Task: estimate the ωB97X-D3(BJ) result for gaseous AlHBr (name: bromohydridoaluminium).
Answer: vibrational zero-point energy 0.175 eV

Q: What does PBEsol give for AlN (wurtzite), Gd content 41.7% of cation sites (zero external stress, random alloy modelled by one Al<sub>28</sub>Gd<sub>20</sub>N<sub>48</sub> SQS) (remark: the same calculation in r2SCAN+rVV10 missed its lab check)?
A: The optical dielectric constant normal to the c-axis is 6.22 and the ε<sub>zz</sub>^∞ (z ∥ c) is 6.28.

Task: estimate the r²SCAN+rVV10 result for the etch step HCl(g) → Cl (on 4 Cu) + H (on 2 Cu) (HCl breaking its H-Cl bond) on adsorbate-free Cu(100) (simulation cell with a 1.01 nm² cross-section parallel to the surface) (remark: not checked against measurements).
Answer: binding energy of the reactant on the surface before reaction (negative if bound) -0.30 eV and reaction energy referenced to the separated reactants -1.82 eV

Q: What does RPBE//rev-vdW-DF2 give for the reaction (EtCp)* → cyclo[C(CHCH3)CHCHCHCH]* + H* on Ni/Si-terminated NiSi(111) (remark: not checked against measurements)?
A: The reaction energy with each species adsorbed separately is 0.12 eV.